Calculated properties

the reaction Ti(CH3CH(CH3)O)3(NH2)* → Ti(CH3CH(CH3)O)3* + NH2* on N/Ti-terminated TiN(100) by harmonic transition-state theory on optB88-vdW//rev-vdW-DF2 (remark: the same calculation in rev-vdW-DF2 missed its lab check on barriers) → log10 of the forward rate constant in s⁻¹ at 200 °C -3.5, log10 of the forward rate constant in s⁻¹ at 300 °C -0.4, log10 of the forward rate constant in s⁻¹ at 400 °C 1.7, log₁₀(k_−1/s⁻¹), reverse step, per site with θ = 1 for each reacting adsorbate, T = 300 °C 10.7
MoO2(NH3)Cl(ad) → MoO2(HCl)(NH2)(ad) step on the Mo/N termination of β-Mo2N(001) by harmonic transition-state theory on RPBE//rev-vdW-DF2 (remark: only an estimate, as no saddle converged) → log10 of the forward rate constant in s⁻¹ at 200 °C -1.0, log10 of the forward rate constant in s⁻¹ at 300 °C 1.5, log10 of the forward rate constant in s⁻¹ at 400 °C 3.3
reaction AlH(MeCp)* → AlH* + (MeCp)* on Al/Sc-terminated Al3Sc(111) by harmonic transition-state theory on r2SCAN+rVV10//rev-vdW-DF2 (remark: the same calculation in rev-vdW-DF2 missed its lab check on barriers) → log10 of the forward rate constant in s⁻¹ at 200 °C 6.4, log10 of the forward rate constant in s⁻¹ at 300 °C 7.6, log10 of the forward rate constant in s⁻¹ at 400 °C 8.5, log₁₀(k_−1/s⁻¹), reverse step, per site with θ = 1 for each reacting adsorbate, T = 300 °C 5.1
the reaction Ru(CH3C(O)CHC(CH2)O)(acac)* → Ru(acac)* + CH3C(O)CHC(CH2)O* on Ru(0001), acac: acetylacetonate by harmonic transition-state theory on r2SCAN+rVV10//rev-vdW-DF2 (remark: the same calculation in rev-vdW-DF2 missed its lab check on barriers; the barrier may be too low, as DFT didn't follow the whole path; DFT didn't follow the whole path; an earlier saddle may be higher) → log10 of the forward rate constant in s⁻¹ at 200 °C -1.2, log10 of the forward rate constant in s⁻¹ at 300 °C 1.3, log10 of the forward rate constant in s⁻¹ at 400 °C 3.1, log₁₀(k_−1/s⁻¹), reverse step, per site with θ = 1 for each reacting adsorbate, T = 300 °C 3.0
CH3O* → CH3* + O* on the Si-terminated CoSi2(111) surface by harmonic transition-state theory on optB88-vdW//rev-vdW-DF2 (remark: the same calculation in rev-vdW-DF2 missed its lab check on barriers) → log10 of the forward rate constant in s⁻¹ at 200 °C -6.2, log10 of the forward rate constant in s⁻¹ at 300 °C -2.9, log10 of the forward rate constant in s⁻¹ at 400 °C -0.6, log₁₀(k_−1/s⁻¹), reverse step, per site with θ = 1 for each reacting adsorbate, T = 300 °C -5.7
elementary step NHN* + * → N2* + H* on Rh(111) by harmonic transition-state theory on optB88-vdW//rev-vdW-DF2 (remark: the same calculation in rev-vdW-DF2 missed its lab check on barriers; the saddle is mainly another motion than the bond's breaking) → log10 of the forward rate constant in s⁻¹ at 200 °C 7.2, log10 of the forward rate constant in s⁻¹ at 300 °C 8.4, log10 of the forward rate constant in s⁻¹ at 400 °C 9.2, log₁₀(k_−1/s⁻¹), reverse step, per site with θ = 1 for each reacting adsorbate, T = 300 °C -3.0
the reaction Ti(N(CH3)2)Cl* → TiCl* + N(CH3)2* on Al-terminated Al3Ti(110) by harmonic transition-state theory on optB88-vdW//rev-vdW-DF2 (remark: the same calculation in rev-vdW-DF2 missed its lab check on barriers; the program warned about an electronic state) → log10 of the forward rate constant in s⁻¹ at 200 °C 2.3, log10 of the forward rate constant in s⁻¹ at 300 °C 4.1, log10 of the forward rate constant in s⁻¹ at 400 °C 5.3, log₁₀(k_−1/s⁻¹), reverse step, per site with θ = 1 for each reacting adsorbate, T = 300 °C 8.3
the reaction SiF2N(CH3)2* → SiFN(CH3)2* + F* on Si-terminated hexagonal MoSi2(10-11) by harmonic transition-state theory on rev-vdW-DF2 (remark: this method missed its lab check on barriers; the surface itself rearranges; the barrier may be too low, as DFT didn't follow the whole path) → log10 of the forward rate constant in s⁻¹ at 200 °C 4.9, log10 of the forward rate constant in s⁻¹ at 300 °C 6.3, log10 of the forward rate constant in s⁻¹ at 400 °C 7.3, log₁₀(k_−1/s⁻¹), reverse step, per site with θ = 1 for each reacting adsorbate, T = 300 °C 6.6